DFT results

Task: estimate the r2SCAN+rVV10 result for the reaction Ru(dmbd)(CO)3 → C9H9O3Ru* + H* (by C-H scission; Ru(dmbd)(CO)3 = tricarbonyl(2,3-dimethylbutadiene)ruthenium) at a full inhibitor layer of aniline (bound by aniline → C6H6N* + ½ H2; 1.9 per nm²) on bare Ru(0001) (1.57 nm² cell) (remark: an unconfirmed saddle; other bonds change too).
Answer: Bader net atomic charge of the reacting Ru at the saddle point 0.14 e, Bader net atomic charge of the reacting C at the saddle point -0.44 e and Bader net atomic charge of the reacting H at the saddle point -0.03 e